At the PBEsol level, HfIr2Zn (Fm-3m) shows an electron-phonon coupling constant λ of 0.048 and an electrons' mean free path at 300 K of 68.56 nm.
According to r2SCAN, Ca2ZnIn3 (Cm) has an electron-phonon coupling constant λ of 0.387 and an electrons' mean free path at 300 K of 8.223 nm.
At the r2SCAN level, HfTiW (Imma) (remark: doubtful) shows an electron-phonon coupling constant λ of 1.078 and an electrons' mean free path at 300 K of 1.108 nm.
At the PBEsol level, Mg₄LaY (No. 216) shows an electron-phonon coupling constant λ of 0.701 and an electrons' mean free path at 300 K of 2.624 nm.
At the PBEsol level, Ir₇Cu (No. 225) (at the lattice parameters of Pt₇Cu) shows an electron-phonon coupling constant λ of 0.769 and an electrons' mean free path at 300 K of 2.970 nm.
According to PBEsol, rutile-type RuO₂ (applied [110]–[001] shear of +5.4%) has an electron-phonon coupling constant λ of 0.856 and an electrons' mean free path at 300 K of 4.253 nm.
According to r2SCAN, HfTaSi (Ima2) has an electron-phonon coupling constant λ of 0.376 and an electrons' mean free path at 300 K of 5.339 nm.
At the PBEsol level, HfWZr₂C₄ (No. 47) (at the lattice parameters of HfWTi₂C₄) shows an electron-phonon coupling constant λ of 0.604 and an electrons' mean free path at 300 K of 6.376 nm.
At the PBEsol level, ZrRuRhGa (No. 216) (remark: doubtful) shows an electron-phonon coupling constant λ of 0.035 and an electrons' mean free path at 300 K of 60.85 nm.
At the r2SCAN level, Zr3CdC (Pm-3m) (on the lattice of Zr3InC) shows an electron-phonon coupling constant λ of 0.359 and an electrons' mean free path at 300 K of 5.017 nm.
According to r2SCAN, AgLaY (No. 63) has an electron-phonon coupling constant λ of 0.643 and an electrons' mean free path at 300 K of 2.537 nm.
According to r2SCAN, W₂IrPt (No. 25) has an electron-phonon coupling constant λ of 0.323 and an electrons' mean free path at 300 K of 8.780 nm.